DFT results

Formula, Symmetry, System, Method, Remark, Result, experimental value
ordered K₁.₅Na₀.₅ZnSn, Pm, "neutral potassium monovacancy (V_K) (site 3 of 3), 32-atom cell", DFT-PBEsol, "doubtful: the moment doesn't fit the electron count, so bands are partly filled on this k-mesh", net spin moment of the cell 0.581 μB; largest spin moment on one atom 0.050 μB, -
ordered Sc₂Sn₀.₂₅Ge₀.₇₅Se, R3̄m, -, DFT (LDA), doubtful: it includes the strain energy of another functional's geometry, formation energy -1.33 eV per atom, -
Ca₂RuIrO₆, C2/m, -, DFT-PBEsol, doubtful, formation energy -1.82 eV per atom, -
BaMgBiF, P4/nmm, "(100) facet, 11.6 Å film", r²SCAN+D3(BJ)-ATM, -, electron affinity 2.35 eV, -
PbO₂, C2/m, -, HISS, -, calculated band gap 1.34 eV, "PbO2 (β, P42/mnm): optical gap = 1.7 eV"
W₆PCl₁₇, Imm2, "neutral chlorine monovacancy (V_Cl) (site 6 of 8), 24-atom cell", rVV10, -, net spin moment of the cell 1 μB; largest spin moment on one atom 0.548 μB, -
HfZr₂SnO₈, P4̄2m, -, DFT (r2SCAN), -, elastic Debye temperature 384.4 K, -
RbSbS₂, P1̄, "lead substitutional on antimony (Pb_Sb) (site 2 of 2), 12.5% Pb", HLE17, -, net spin moment of the cell 1.018 μB; largest spin moment on one atom 0.195 μB, -
MnPtNi₂N, P4/mmm, "vanadium substitutional on manganese, 1 in 8", r²SCAN+rVV10, -, substitution energy -0.55 eV, -
InGaAl4As6, Pm, "B substituting for Al (site 2 of 4), 1 in 16", DFT-PBEsol, -, calculated widest gap near the Fermi level 0.983 eV; calculated gap between filled and empty levels 0.983 eV, -
ordered Hg₀.₄Zn₀.₆Se₀.₈Te₀.₂, Cm, "aluminum substitutional on mercury (Al_Hg) (site 2 of 2), 1 in 6", r²SCAN+SOC, doubtful: it includes the strain energy of another functional's geometry, substitution energy -1.02 eV, -
CsTiTe2, C2/c, "(001) surface, 8.8 Å film", DFT-PBEsol, -, surface energy 0.53 J/m², -